Simulation summary

When the aqueous cleavage of the Sn-O bond of Sn(OH)3-OSn(OH)2CH3 (a cluster model of a tin-oxo resist) by H2O2 (keeping its O-O bond) (3 further explicit waters, etchant at 1 mol/L, a path on which the metal first binds the new group) is calculated with ωB97M-V/SMD//B3LYP-D4 (remark: this method missed its lab check; the metal has fewer neighbors than in many solids, so may react far more easily than its film; the metal may hold too few waters; ωB97M-V's barriers on metals are below measured ones; forms with a further bridge, which can be much lower, were left out), the continuum solvation contribution to the Gibbs energy of activation at 25 °C is 16.8 kJ/mol, the ΔZPVE term in ΔG‡ (25 °C) is 0.5 kJ/mol, the thermal enthalpy correction to ΔG‡ (excluding ZPE) at 25 °C is -2.5 kJ/mol and the entropy term (-TΔS) of the free energy barrier at 25 °C is 5.2 kJ/mol.
We ran ωB97M-V/SMD//B3LYP-D4 on neutral aqueous hydrolysis of Si(NH2)3–N(CH3)SiH3 (a cluster mimicking SiCN) at the Si–N bond (associative mechanism, in pure water, 3 extra water molecules treated explicitly) (remark: this method missed its lab check; ωB97M-V's Si-N barriers are far below those from measured etch rates) and found that its continuum solvation contribution to the Gibbs energy of activation at 25 °C is -18.4 kJ/mol, its ΔZPVE term in ΔG‡ (25 °C) is 9.7 kJ/mol, its thermal enthalpy correction to ΔG‡ (excluding ZPE) at 25 °C is -3.0 kJ/mol and its entropy term (-TΔS) of the free energy barrier at 25 °C is 49.5 kJ/mol.